First-principles data

1. GaAlPAs (space group R3m), -3% uniaxial strain along [0001], other dimensions held: SCAN0 calculated lowest direct band-gap energy E_dir 2.894 eV, energy relative to the unstrained structure 10.70 meV per atom, applied uniaxial stress (σ > 0 for tension) -5.605 GPa
2. Si3GeSn2 (space group I-4m2), +2% biaxial strain in the (001) plane: r2SCAN meta-GGA strain perpendicular to the (001) plane -1.595 %
3. orthorhombic LaLu₃Se₄F₄ (space group Imm2, No. 44): r2SCAN meta-GGA mass density 7.946 g/cc, mean nearest-neighbour (NN) spacing 2.503 angstrom, a-axis length 3.994 angstrom, b lattice parameter 16.00 angstrom, c lattice constant 6.904 angstrom, ⟨d⟩ from the Se site to its 12 NNs 3.052 angstrom
4. orthorhombic Cu₂CdTiS₂Se₂ (space group Fmm2, No. 42): PET-OMat-S (machine-learned potential) wavenumber of the lowest-lying optical phonon at the Brillouin zone centre (negative if imaginary) 53.45 1/cm